Within PBEsol, ordered Mg0.5Hg0.5I [P6_3/mmc, hexagonal] is found to have an E_form of -0.85 eV/atom. Within PBEsol, the Cr-Rh compound CrRh2 [Cmcm, orthorhombic] is found to have an E_form of -0.12 eV/atom. ordered AgInS0.5Te1.5 [C2, monoclinic] was studied in PBEsol, where its E_form equals -0.26 eV/atom. Within PBEsol, palladium indium germanide (Pd7InGe2) [I4/mmm, tetragonal] is found to have an E_form of -0.51 eV/atom. Within r²SCAN, Y3GaSe4S2 [P1] is found to have an E_form of -1.88 eV/atom. Within PET-OMAD-S (machine-learned potential), the Ta-W-Pt compound Ta5WPt2 [P-4m2, tetragonal] is found to have an E_form of -0.37 eV/atom. scandium sulfide (Sc3S2) [R-3m, rhombohedral] was studied in r²SCAN-L (remark: doubtful: it includes the strain energy of another functional's geometry), where its E_form equals -1.63 eV/atom. Within PBEsol, barium platinum arsenide (Ba6PtAs2) [C2/m, monoclinic] is found to have an E_form of -0.76 eV/atom.